Calculated properties

Task: estimate the HSE06 result for a (100) surface slab of Rb2CdF2Cl2 (thickness: approx. 9 Å, indexing: ordered cell, substitution: Cu for outermost Cd).
Answer: computed energy gap 3.04 eV

Task: estimate the HSE06 result for BaCa2Au2 (I4/mmm).
Answer: computed energy gap 0.00 eV

Q: What does HISS give for orthorhombic LaAgZn2 (No. 62)?
A: The computed energy gap is 0.00 eV.

Q: What does LDA give for monoclinic ordered Ag2Si0.5Ge0.5SeTe2 (No. 8)?
A: The computed energy gap is 0.00 eV.

Q: What does PBEsol give for a (0001)-oriented surface of hexagonal elemental manganese (No. 194) (15.9 Å thick film)?
A: The computed energy gap is 0.00 eV.
In the lab, bulk Mn (phase not stated) shows a band gap of 0 eV (a metal, no gap).

Task: estimate the HSE06 result for the (110) surface of TaNiAl2 (P4/mmm) (8.0 Å film).
Answer: computed energy gap 0.00 eV

Task: estimate the HISS result for monoclinic ordered YSn0.75Si1.25 (No. 5).
Answer: computed energy gap 0.00 eV

Task: estimate the PBEsol result for SrAl2S2Se2 (Cccm).
Answer: computed energy gap 3.30 eV

Task: estimate the HSE06 result for a (110) surface slab of Ni2AgSi (thickness: approx. 8 Å, indexing: ordered cell, substitution: Cu for outermost Ag).
Answer: computed energy gap 0.00 eV

Q: What does HSEsol give for the (100) surface of Ga5N2P3 (Imm2) (7.1 Å film)?
A: The computed energy gap is 2.28 eV.

Task: estimate the PBEsol result for monoclinic ordered Zn0.5Cd0.5O2 (No. 14).
Answer: computed energy gap 1.73 eV

Task: estimate the r²SCAN+D3(BJ) result for Mo2S3Te (Cm).
Answer: computed energy gap 0.81 eV

Task: estimate the SCAN result for the (010) surface of TiSiC2 (Pmc21) (11.9 Å film).
Answer: computed energy gap 0.40 eV

Task: estimate the optB88-vdW result for Cu2AgSn3Sb3 (R3).
Answer: computed energy gap 0.00 eV

Q: What does r2SCAN give for the (100) surface of In3Ga2P5 (I-4m2) (6.0 Å film)?
A: The computed energy gap is 0.67 eV.

Q: What does HSE06 give for a (11-20)-oriented surface of rhombohedral Ni2CuAl4 (No. 166) (8.1 Å thick film)?
A: The computed energy gap is 0.00 eV.